r2SCAN+D3(BJ) gives rhodium at the niobium position (Rh_{Nb}) in Ca₂Nb₂O₇ (Fd-3m) (1/8 substitution) a total magnetization of the cell of 2 μB and a largest on-site spin moment of 0.829 μB. LDA predicts that Sn substituting for Bi in K2ScBiTe4 (P2/m) (1 in 4) (remark: doubtful) has a total magnetization of the cell of 0.398 μB and a largest on-site spin moment of 0.045 μB. r2SCAN+rVV10 predicts that Zn₂Si₃₃C₃₅ (P1) (middle pair) (remark: doubtful: the moment doesn't fit the electron count, so bands are partly filled on this k-mesh) has a total magnetization of the cell of 3.887 μB and a largest on-site spin moment of 0.317 μB. LDA predicts that a neutral interstitial fluorine atom (Fᵢ) in MgTe (R-3m) (28 atoms per supercell) (remark: doubtful) has a total magnetization of the cell of 0.000 μB and a largest on-site spin moment of 0.000 μB.